First-principles data

Within HSE, GaZrF5 [P4mm] is found to have a magnetic moment per atom of 0.00 μB per atom.
TiNiGe [P6_3mc] was studied in r²SCAN, where its magnetic moment per atom equals 0.00 μB per atom.
Within r2SCAN+D4, AgTaSe3 [Cmcm] is found to have a magnetic moment per atom of 0.00 μB per atom.
ReCoB [Pnma] was studied in r²SCAN, where its magnetic moment per atom equals 0.00 μB per atom.
Tl2PbO2 [Pna2_1] was studied in r2SCAN+rVV10, where its magnetic moment per atom equals 0.00 μB per atom.
CrCoB [Fmmm] was studied in GGA-PBE, where its magnetic moment per atom equals 0.31 μB per atom.
Within r2SCAN+rVV10, CuMg2GaS4 [Pc] is found to have a magnetic moment per atom of 0.00 μB per atom.
Within r2SCAN+rVV10, Ba2BiCuSe4 [Cmc2_1] is found to have a magnetic moment per atom of 0.00 μB per atom.
BaCo4TcO7 [F-43m] was studied in r2SCAN+U, where its magnetic moment per atom equals 0.00 μB per atom.
La3Pt2Sn3 [P-6] was studied in r²SCAN, where its magnetic moment per atom equals 0.00 μB per atom.
Within r²SCAN, YNb2Si2 [P4/mbm] is found to have a magnetic moment per atom of 0.00 μB per atom.
AgAlSi2P4 [I-42m] was studied in r2SCAN+rVV10, where its magnetic moment per atom equals 0.00 μB per atom.
PbSnO2 [P4mm] was studied in r2SCAN+rVV10, where its magnetic moment per atom equals 0.00 μB per atom.
Within r²SCAN, LuFe2Si2 [I4/mmm] is found to have a magnetic moment per atom of 0.99 μB per atom.
Within r²SCAN, Ti2Ni5Pt [C2/m] is found to have a magnetic moment per atom of 0.00 μB per atom.
NaTlO2 [I4_1/amd] was studied in r²SCAN, where its magnetic moment per atom equals 0.00 μB per atom.
Within r²SCAN, LiZnGe [P-6m2] is found to have a magnetic moment per atom of 0.00 μB per atom.
Within r2SCAN+rVV10, CdP4 [P2_1/c] is found to have a magnetic moment per atom of 0.00 μB per atom.
BaCO3 [P6_3/m] was studied in r2SCAN+rVV10, where its magnetic moment per atom equals 0.00 μB per atom.
Within GGA-PBE, KCuCoS3 [Cmcm] is found to have a magnetic moment per atom of 0.06 μB per atom.
V3Cr3Si2 [R32] was studied in r²SCAN, where its magnetic moment per atom equals 0.00 μB per atom.
Within r²SCAN, LaNi2B2C [I4/mmm] is found to have a magnetic moment per atom of 0.00 μB per atom.
KBi2 [P6_3/mmc] was studied in r²SCAN, where its magnetic moment per atom equals 0.00 μB per atom.
LuOF [P4/nmm] was studied in HSE06+D3, where its magnetic moment per atom equals 0.00 μB per atom.